First-principles data

compound & space group & case & theory & remark & result \\
\hline
iridium monosilicide (IrSi) & Pnma & Cl at an interstitial site (Cl_{i}), lowest-energy site, Cl referenced to gas-phase Cl2 & RPBE on rescaled r²SCAN geometries & not checked against measurements; the small cell strains the interstitial, raising its energy & solution energy without ZPE correction 4.93 eV; zero-point-corrected dissolution energy (zero-point term from r²SCAN) 4.97 eV \\
amorphous SiO2 slab bearing 4.1 OH per square nanometer of surface & - & gain peak (mostly the antisymmetric C-H stretch of CH3 bonded to C) in the infrared difference spectrum (after less before, reacting groups only, field normal to the surface, 20 cm-1 line width) of the step O-H* + SiMe3(NEt2) → O-SiMe2(NEt2)* + CH4, in-plane cell area of 1.5 nm² & r²SCAN+rVV10 & not checked against measurements; one small patch, and a learned potential made the glass; the product may have lower forms & IR intensity gain per cell, expressed as a single line of equal peak height 19 km/mol \\
Al(111) (clean surface) & - & ordered monolayer of the amine C10H6F17N (R-NH2 → RNH2*, R = 1H,1H,2H,2H-perfluorodecyl), 2.42 molecules/nm², 1 per cell & r²SCAN+rVV10 on rev-vdW-DF2 geometries & not checked against measurements; a thicker slab binds a little more weakly & reaction energy per molecule relative to the uncoated surface and gas-phase molecules (negative = favorable) -1.62 eV \\
gaseous GeH3Me & - & name: methylgermane & binary-encounter-Bethe (BEB) theory on G0W0 levels//ωB97X-D3(BJ) & not checked against measurements & electron impact energy at maximum σ_ion 64 eV \\
amorphous In-Ga-Zn-O (In:Ga:Zn = 1:1:2) & - & Ga atom (bonded to 4 O; 3.13 Å from the defect) at an O vacancy (charge 0; the missing O was bonded to 1 In, 1 Ga and 2 Zn; nearest metals Ga at 1.6 Å, In at 1.6 Å, Zn at 2.7 Å, Zn at 2.9 Å and Ga at 3.1 Å) & DFT-r2SCAN & such values missed their lab check; a learned potential made the glass & C_Q(⁷¹Ga) 22.2 MHz; quadrupolar asymmetry 0.74 \\
elementary step CH3CH2OH* → CH3CH2O* + H* on Rh(111) precovered with 1.9 cyclopentadienyl groups per nm² & - & in-plane cell area 1.57 nm² & RPBE//rev-vdW-DF2 & any barrier to entering the layer is left out & transition-state energy referenced to the vapor-phase reactant 1.09 eV \\
tungsten (W) & Im-3m & substitutional Ta (W site) at the mixed-character 1/2⟨111⟩ dislocation with 71° between line and Burgers vector, b = 1/2⟨111⟩, ξ ∥ ⟨111⟩, (110) glide plane, defect repeated periodically every 8.2 Å along the line & RPBE on PBEsol geometries & the same calculation in r2SCAN missed its lab check & defect–dislocation interaction energy, with attraction counted as positive 0.25 eV \\
(OH + H)/Si0.5Ge0.5(100) (one Si–OH and one Ge–H per dimer, alternate sides of the row) & - & etch step (*Ge)2(*GeH)Si(OH) + HF(g) → (*Ge)(*GeH)SiF(OH) + *GeH (HF breaking the Si-Ge back bond), site: Si, initial bonds: O 1.66 Å, Ge 2.38 Å, Ge 2.39 Å, Ge 2.46 Å, bond broken: 2.38 Å, cell area: 1.22 nm² & r²SCAN+rVV10 & one random arrangement of the alloy & Si-F distance at the transition state (a bond that the reaction forms) 2.08 Å; Ge-H distance at the transition state (a bond that the reaction forms) 1.74 Å; scissile F–H bond length in the transition structure 1.33 Å; scissile Si–Ge bond length in the transition structure 2.73 Å; lower bound on the wavenumber of the unstable (imaginary) mode at the TS 790 cm-1 \\
the reaction AlH(CH3)* → AlH* + CH3* on Al/Ru-terminated RuAl(110) & - & - & harmonic transition-state theory on r²SCAN+rVV10//rev-vdW-DF2 & the same calculation in rev-vdW-DF2 missed its lab check on barriers; the slab's lower magnetic state isn't used & log10 of the forward rate coefficient in s⁻¹ at 200 °C -4.2; log10 of the forward rate coefficient in s⁻¹ at 300 °C -1.5; log10 of the forward rate coefficient in s⁻¹ at 400 °C 0.5; base-10 logarithm of the per-site reverse rate constant in s⁻¹ at 300 °C and unit coverages 5.1 \\
wurtzite AlN & P63mc & Si on Al's site next to Zn on Al's site, charge 0 & DFT-r2SCAN & such values missed their lab check, which had only other elements & Al 2p binding energy shift relative to defect-free bulk in the initial-state approximation (single atom 2.6 Å from the defect centre) 0.02 eV; Al 2p binding energy shift relative to defect-free bulk in the initial-state approximation (single atom 2.7 Å from the defect centre) 0.05 eV; initial-state ΔEB(Al 2p), defective minus perfect crystal, for a single atom 3.4 Å from the defect centre (lower signed value of 2 site types there) -0.21 eV; initial-state chemical shift of the aluminum 2p binding energy, referenced to the perfect lattice, for the atom with the higher value of 2 distinct kinds lying 3.4 Å from the centre of the defect 0.25 eV; initial-state ΔEB(Al 2p), defective minus perfect crystal, for a single atom 4.1 Å from the defect centre (lower signed value of 2 site types there) -0.22 eV; aluminum 2p initial-state chemical shift in binding energy, referenced to the perfect lattice and averaged over the 3 atoms in the higher-valued of 2 distinct sets lying 4.1 Å from the centre of the defect 0.26 eV \\
2H-MoTe2 (P63/mmc) substitutionally doped with fluorine to 2.6×10²⁰ cm⁻³ (1% of the tellurium sites) & - & bulk, supercell with neutral dopants, fixed undoped r2SCAN+rVV10 lattice, Wyckoff site symmetry m, spin-orbit coupling omitted & r²SCAN on r²SCAN+rVV10 geometries & not checked against measurements; another form is close in energy, and other methods may prefer it; other states lie between the host-like edges & theoretical dopant-induced band-gap change ΔEg between host-derived band edges 0.004 eV \\
4-atom In cluster on clean TiSi2(001) in the C54 structure & - & minimum-energy configuration found, non-reacted with the surface & DFT-PBEsol & the same calculation in r2SCAN+rVV10 missed its lab check; the thin slab distorts; the surface is metastable, as it has a lower form & binding energy per atom relative to free atoms (positive = bound) 2.89 eV \\
monolayer ZrS2 supported by a polar CuInP2Se6 monolayer & - & √3×√3 on 1×1, 30° twist, polar layer lattice-matched by strain, its polarization P directed away from ZrS2, contact at its Cu-free surface & HSE06 on r²SCAN+rVV10 geometries & not checked against measurements & VBM energy difference ΔE_VBM (ZrS2 minus polar layer) -0.728 eV; ZrS2 VB edge position relative to E_vac below the polar layer -6.716 eV; conduction band offset of ZrS2 relative to the polar layer -0.798 eV; conduction band minimum of ZrS2 relative to the vacuum level below the polar layer -4.691 eV \\
β-Si3N4(0001) with surface densities of 6.0 nm⁻² for NH2 and 6.0 nm⁻² for NH & - & band of the Si-H stretch of SiH bonded to two Cl and N (one mode per cell) at the reacting site after the step N-H* + SiHCl3 → N-SiHCl2* + HCl, in-plane cell area of 1.5 nm² & DFT-PBEsol & not checked against measurements; the product may have lower forms & infrared intensity I⊥ (per cell, field perpendicular to the surface plane) 1.0 km/mol \\
near-interface O interstitial in HfO2/Si(001) & - & 6.5 Å into the amorphous HfO2 from interface 1, the upper (001) face of Si against HfO2, bonded to 3 Hf + 1 O at charge 0, bonded to 3 Hf at charge -2, Fermi level at the VBM of Si, against O2 molecules & DFT-r2SCAN & one site in one model; not checked against measurements & formation energy (q = 0) 1.06 eV \\
surface reaction HCHO* → HCO* + H* over ZrSi2(021), Si-terminated, axes c < a < b & - & - & harmonic transition-state theory on rev-vdW-DF2 & this method missed its lab check on barriers & log10 of the forward rate coefficient in s⁻¹ at 200 °C 2.3; log10 of the forward rate coefficient in s⁻¹ at 300 °C 4.2; log10 of the forward rate coefficient in s⁻¹ at 400 °C 5.5; base-10 logarithm of the per-site reverse rate constant in s⁻¹ at 300 °C and unit coverages 4.4; common logarithm of the reaction probability per molecule striking the surface from the gas at 300 °C 0.0 \\
fluorine interstitial defect in amorphous In-Ga-Zn oxide of metal composition In:Ga:Zn = 3:1:1 & - & q = -1, μ3-fluoride, In–F = 2.17, 2.29, 2.35 Å & DFT-r2SCAN & a learned potential made the glass & highest harmonic vibrational frequency of the defect atoms (host fixed) 414 cm-1; atoms-in-molecules (AIM) charge on that fluorine atom -0.81 e \\
amorphous In-Ga-Zn-O (In:Ga:Zn = 2:3:1) & - & O atom (of a hydroxyl; neighbours In at 2.20 Å (which has 6 O), In at 2.24 Å (5 O), In at 2.26 Å (5 O); H at 0.980 Å; 0.98 Å from the defect) at interstitial H (charge +1; as a hydroxyl; nearest metals Zn at 2.5 Å, Ga at 2.6 Å, In at 2.6 Å, In at 2.7 Å and In at 2.7 Å), 1 eV broadening, energies calibrated against the measured ZnO peak & r²SCAN with a full core hole & such values missed their lab check; a learned potential made the glass & rising-edge energy at 0.25 Mb in the O K-edge absorption spectrum 533.54 eV; O K-edge XAS centroid (528–548 eV) 539.26 eV; O K-edge XAS peak position (1st of 2 peaks) 535.3 eV; O K-edge photoabsorption peak location (no. 2 of 2) 539.1 eV \\
(111) surface of nickel carrying 1.2 I per nm² on the terrace & - & etch step *NiI + *I → NiI2(g) (the Ni is an adatom, and takes I from the terrace), surface area of 0.83 nm² per cell & rev-vdW-DF2//r²SCAN+rVV10 & not checked against measurements & energy barrier 0.13 eV; reverse barrier from the adsorbed products 0.42 eV \\
diamond (carbon) & - & substitutional Mg dopant adjacent to a substitutional Al dopant (Mg_{C}–Al_{C}), charge 0, spin 1/2, about Cs symmetry, nucleus: C with 3 C at 1.50 to 1.53 Å and 1 Al at 1.93 Å, with the most spin, mean of 2 alike & DFT-HSE06 & - & isotropic HFCC for ¹³C 69.0 MHz; ¹³C anisotropic hyperfine parameter b (A∥ = a + 2b) 28.8 MHz; net unpaired spin inside the atomic Voronoi polyhedron 0.243 electrons; atomic s spin population ρs (PAW sphere) 0.015 electrons; p-orbital spin population in the atom's PAW sphere 0.155 electrons \\
gas-phase reaction PtCl2(CO)2 + CH3SH → Pt(CH3S)Cl(CO)2 + HCl & - & - & CCSD(T)//ωB97X-D3(BJ) & the same calculation in ωB97M-V missed its lab check on transition metals' reaction enthalpies & reaction enthalpy ΔHr (298 K) -7.7 kJ/mol \\
ferroelectric orthorhombic hafnium oxide & - & Sr at the Hf position adjacent to Si at the Hf position (Sr_{Hf}–Si_{Hf}), charge-state-specific ground-state geometry & DFT-HSE06 & not checked against measurements & relaxation volume of the defect with charge -2, electron chemical potential at the VBM 10.8 Å3; ΔV_rel (q = -2, EF = EC) 8.0 Å3; ∂E^f/∂ε_biax, (001) plane, tensile ε > 0, q = -2, EF = VBM -199 meV/%; rate of change of formation energy with axial tensile strain, stress applied along [100] only, charge -2, electron chemical potential at the valence band maximum -27 meV/% \\
polar orthorhombic (Pca21) HfO2 with S on 6.25% of the anion sites & - & stress-free, Hf32O60S4 cell & r²SCAN+rVV10 & - & tr(ε^S)/3 (static, relative) 24.4; long-axis (a) static dielectric constant, strain-clamped 20.7; low-frequency dielectric constant along [010], clamped cell 24.0; polar-axis (c) static dielectric constant, strain-clamped 28.6 \\
an N vacancy with added O near the interface of Si3N4 on the polar faces of Al0.25Ga0.75N & - & 1.4 Å into the Al0.25Ga0.75N from interface 1, the metal face, (0001), of Al0.25Ga0.75N against Si3N4 & DFT-HSE06 & one site in one model & net spin moment, q = +1 0.00 μ_B; shortest interatomic distance from the O atom to a bonded neighbour, Ga, charge state +1 1.976 Å; IAO atomic charge of O for the defect in charge state +1 -0.71 e \\